Simulation summary

Within r²SCAN, monoclinic KPb2Cl5 (space group P21/c) is found to have a formation enthalpy of -1.63 eV/atom.